Computed values

formula; space group; functional; formation energy per atom [eV/atom]
cubic AgW3; Pm-3m; PBEsol; 0.50